Simulation summary

amorphous InGaZnO4, O atom (bonded to 1 In, 1 Ga and 1 Zn; 3.92 Å from the defect) at an O vacancy holding one H (charge +1; as H on metal; the missing O was bonded to 2 Ga and 1 Zn; nearest metals Zn at 2.2 Å, Ga at 2.2 Å, Ga at 2.4 Å, Zn at 2.8 Å and Ga at 3.2 Å)
functional: HSE06 on r2SCAN geometries
remark: such values missed their lab check; a learned potential made the glass
¹⁷O quadrupole coupling C_Q (eQV_zz/h): 3.54 MHz

gas-phase reaction IrF → Ir + F
functional: ωB97M-V//PBE0-D3(BJ)
remark: not checked against measurements; unsure, as CCSD(T) disagrees; spin-orbit coupling is treated only roughly
bond dissociation enthalpy at 298 K: 378.2 kJ/mol
ΔG_rxn at 298 K and 1 bar: 347 kJ/mol
ΔG_rxn at 500 K and 1 bar: 325 kJ/mol
ΔG_rxn at 700 K and 1 bar: 302 kJ/mol

pristine TiN(100), surface Ti atom (bonded to 5 N, and to 2 N of the adsorbate; 0.2 Å above the adsorbate-free surface's top heavy atom) beside intact adsorbed N2O, coverage 0.86 per nm²
functional: r2SCAN on r2SCAN+rVV10 geometries
remark: at best metastable, as a reacted form is lower
Bader atomic charge q(Ti) in the electronic ground state: 1.90 e
Ti Bader charge (core-hole state, incl. hole charge): 1.54 e

In-substituted wurtzite Ga0.75Sc0.25N (16.7% cation-site substitution), stress-free, one quasi-random Ga28Sc12In8N48 cell, single domain
functional: DFT (PBEsol)
remark: not checked against measurements
elastic tensor component C11: 264 GPa
elastic tensor component C12: 129 GPa
elastic tensor component C13: 113 GPa
elastic tensor component C33: 237 GPa
elastic tensor component C44: 68 GPa

niobium monoarsenide in I4_1md, freestanding 1.77 nm (001) film, 12 atomic layers, unlike faces with the top one Nb-terminated, with 8.3 H atoms/nm² adsorbed in an ordered layer on the top face, 300 K, current along the less conductive in-plane <100> axis
functional: PBEsol on rescaled r2SCAN geometries
remark: not checked against measurements; functionals differ widely on its moments
ballistic conductance normalised to width: 6.69 G₀/nm
ballistic conductance per unit area: 0.296 ×10¹⁵ S/m²
ballistic conductance per unit area relative to bulk: 5.44
conductivity relative to bulk at the same constant relaxation time: 3.58
G_bal/G_bal,clean along the same crystal direction: 0.900

MoO2I2 adsorbed on Mo(110) with an O precoverage of 10.7 nm⁻², 1.12 nm² cell
functional: RPBE//rev-vdW-DF2
remark: the same calculation in rev-vdW-DF2 missed its lab check on clean surfaces; the layer rearranges into a higher form than its reference, and a lower one may exist; it may split as it lands; the layer has a lower arrangement that the search missed
E_ads (negative if bound): -0.94 eV
change in adsorption energy relative to the clean surface (positive = weaker binding): 3.07 eV

clean (0001) facet of Ru, reaction Ru(EtCp)2 → C14H17Ru* + H* (by C-H scission; Ru(EtCp)2 = bis(ethylcyclopentadienyl)ruthenium) at a full inhibitor layer of isopropanol (bound by iPrOH → C3H7O* + ½ H2; 3.8 per nm²), less one molecule per cell,, 1.57 nm² cell, gas at 10 Pa
functional: transition-state theory on optB88-vdW//r2SCAN+rVV10
remark: not checked against measurements; a lower path may exist; the inhibitors move aside, over an unknown barrier; the top may be a constrained point on the way into the layer; with estimated vibrations
Arrhenius activation energy at 250 °C, relative to the adsorbed state: 1.56 eV
log10 of the first-order rate constant for reaction of the adsorbed species, in s⁻¹, at 250 °C: -1.9
log10 of the reverse rate constant in s⁻¹ at 250 °C: 7.5
lg of the reactive collision probability at the surface at 250 °C: -10.9

breaking of the Si-O bond in a cluster model of SiO2, SiF3-OSi(OH)3, on reaction with HCl in the aqueous phase, 3 further explicit waters, etchant at 1 mol/L, its parts already together, associative path
functional: LC-ωPBE-D3(BJ)/SMD//B3LYP-D4
remark: this method missed its lab check; the change with temperature is unreliable
log10(k_Eyring/s⁻¹) per bond at 80 °C with 1 mol/L pre-associated etchant: 0.4

4H-SiC in P63mc, Be on C's site, on the quasi-cubic site of C, net spin 3 μB at charge +1 and 2 μB at charge 0
functional: DD-r2SCAN
remark: one charge is never the lowest (negative U); the same atoms are lower as another defect; the spin is unsure; from an extrapolated curve; such barriers missed their lab check, and real ones can be far lower
Eb,n (classical, CC diagram, q = +1 before capture): 1.81 eV
classical thermal barrier for hole capture from the 1D configuration-coordinate model, starting charge state 0: 0.39 eV

O at the Σ5 (210)[001] symmetric tilt grain boundary in fcc Ir, one solute atom per 0.83 nm²
functional: DFT (r2SCAN)
remark: not checked against measurements; a lower, rearranged form isn't counted; the fracture surfaces are metastable
FS segregation energy with the solute staying at the site exposed by cleavage, substitutional site in bulk Ir as zero (negative = bound): -4.04 eV

elementary step SiC_ads → C_ads + Si_ads at the Al-terminated Al3Ti(110) surface
functional: r2SCAN+rVV10//rev-vdW-DF2
remark: not checked against measurements
reaction energy relative to isolated adsorbed species, without coadsorbate interactions: 0.70 eV

atomic Cl adsorbed on bare InP(110), coverage 0.68 per nm²
functional: ωB97M-V//r2SCAN+rVV10
remark: the same calculation in r2SCAN+rVV10 missed its lab check
adsorption energy E_ads (negative = exothermic): -2.32 eV
binding energy relative to ½ Cl2 (negative = more stable than ½ Cl2): -1.06 eV

amorphous SiO2 surface bearing 4.1 OH groups per nm², tricarbonyl(trimethylenemethane)ruthenium adsorbed on a full inhibitor layer of (dimethylamino)trimethylsilane (bound by SiMe3(NMe2) + H* → SiC3H9* + C2H7N; 2.8 per nm²), less one molecule per cell,, 1.45 nm² cell
functional: transition-state theory on HSE06-D3(BJ)//r2SCAN+rVV10
remark: not checked against measurements; one patch of a glass that a learned potential made; the slab has a lower form; with estimated vibrations
Arrhenius activation energy for molecular desorption (250 °C): 0.53 eV
log10 of the rate constant for non-dissociative desorption in s⁻¹ at 150 °C: 11.2
log10 of the rate constant for non-dissociative desorption in s⁻¹ at 250 °C: 12.4

HfO2 (polar orthorhombic Pca2₁) doped with Gd on 6.25% of the cation sublattice and charge-balanced by vacancies on 1.56% of O sites, (111) film at +2% biaxial strain, one quasi-random Hf30Gd2O63 cell, single domain, axis 1 the long one and 3 along the polarization as counted from fluorite
functional: DFT (r2SCAN)
remark: not checked against measurements
elastic tensor component C44: 81 GPa
elastic tensor component C55: 48 GPa
elastic tensor component C66: 97 GPa

N_O defect in a-Ga-Zn-O (Ga/Zn = 2/1), at an O site originally bonded to Ga at 1.84 Å, Ga at 1.86 Å, Ga at 1.87 Å, Fermi level at the conduction band minimum, against ½N2 and ½O2
functional: DFT (r2SCAN)
remark: a learned potential made the glass; not checked against measurements, and a related check on crystals missed; one site in one model
formation energy at charge +1: 5.92 eV
formation energy at charge -1: 3.23 eV

Cl abstraction from adsorbed SiCl3OC(CH3)(CHC(CH3)(O)), giving SiCl2OC(CH3)(CHC(CH3)(O))* + Cl*, on Co/Si-terminated CoSi(100)
functional: r2SCAN+rVV10//rev-vdW-DF2
remark: the same calculation in rev-vdW-DF2 missed its lab check; the slab's lower magnetic state isn't used
Ea,app (from the gas-phase reactant): -1.68 eV

OH- and H-passivated Si(100)-2×1 (one of each per dimer, OH lining one side of the row and H the other)
functional: HSE06 ΔSCF on r2SCAN+rVV10 geometries
Si 2p3/2 core-electron binding energy (CEBE) in the slab interior at ~6 Å depth, referred to vacuum and anchored to one measured line: 103.68 eV

sapphire (aluminum(III) oxide), complex of Si replacing Al and an Al-site vacancy, charge 0, spin 1, about C1 symmetry, nucleus: O with 3 Al at 1.77 to 1.85 Å, 3.11 Å from the atom with the most spin
functional: PBEsol on HSE06 geometries
remark: the sign means little, as η is near 1
e²qQ/h for ¹⁷O: -0.43 MHz

In-Ga-Zn oxide (amorphous, 3:1:2 metal atomic ratio), In atom (neighbours O at 2.05, 2.06, 2.14, 2.14 and 2.20 Å; nearest metal In at 3.23 Å; 2.59 Å from the defect) at an O vacancy (charge +2; the missing O was bonded to 3 In; nearest metals In at 2.1 Å, In at 2.2 Å, In at 2.6 Å, In at 2.7 Å and Zn at 3.6 Å)
functional: HSE06 on r2SCAN geometries
remark: such values missed their lab check, which had only other elements; a learned potential made the glass
¹¹⁵In NQCC (C_Q): 263 MHz
EFG asymmetry parameter η: 0.15

second transition state for W–O bond cleavage by aqueous Cl⁻ in the WO3 cluster model WO2(OH)-OWO2OH, 3 further explicit waters, etchant at 1 mol/L, a path on which the metal first binds the new group; at this point: H transfer
functional: B3LYP-D4/C-PCM
W–O distance to the leaving group: 2.231 Å
imag. freq. (abs. value): 727 cm-1

AlN(0001), with NH2 on three in four of the top Al atoms and NH3 on the rest, carrying the product of N-H* + Mo(NtBu)2(NMe2)2 → N-Mo(NtBu)2(NMe2)* + HNMe2, reaction Mo(NtBu)2(NMe2)* + H2 → MoH(NtBu)(NHtBu)(NMe2)*, 1.00 nm² cell
functional: rev-vdW-DF2//r2SCAN+rVV10
remark: not checked against measurements; the polar slab has an unscreened field; the precursor's own reaction is doubtful
ΔE‡ (from the adsorbed state): 1.79 eV
transition-state energy referenced to the reactants at infinite separation: 1.70 eV
energy of the adsorbed products relative to the separated reactants: 0.67 eV

CH2NH* → CH2* + NH* step on the Si-terminated ZrSi2(021) slab (bulk axes ordered c < a < b)
functional: optB88-vdW//rev-vdW-DF2
remark: the same calculation in rev-vdW-DF2 missed its lab check
barrier height from the adsorbed reactant to the transition state: 0.83 eV
Ea,app (from the gas-phase reactant): -1.08 eV

gas-phase dissociative electron attachment e⁻ + Ir(acac)(C2H4) → Ir(C2H4) + acac⁻, acac: acetylacetonato
functional: r2SCAN-D4//ωB97X-D3(BJ)
remark: not checked against measurements
0 K thermochemical threshold energy: 1.12 eV

third transition state in the aqueous cleavage of the Si-O bond of SiF3-OSi(OH)2F (a cluster model of SiO2) by water (helped by H3PO4), 3 further explicit waters, etchant at 1 mol/L, associative path; at this point: Si-O breaks and H transfer
functional: ωB97M-V/SMD//B3LYP-D4
Wiberg bond index (WBI) for the Si-O bond to the departing group: 0.26
intrinsic atomic orbital partial charge on the central silicon atom: 2.05 e
IAO atomic charge on the departing O atom: -0.89 e